Calculated properties

When a freestanding (001)-oriented monoclinic HfO2 (P21/c) thin film with a thickness of 8 cation layers (after adsorption of 2 H2O per 26 Å² on each of the two surfaces) is calculated with r²SCAN+rVV10 (remark: not checked against measurements), the surface stress fxx (x along the 5.09 Å cell edge, tensile > 0) is 0.20 N/m, the diagonal component of the surface stress tensor perpendicular to the 5.09 Å lattice vector (tension taken as positive) is 1.47 N/m and the absolute off-diagonal component of the surface stress tensor, with one axis along the 5.09 Å cell edge is 0.61 N/m.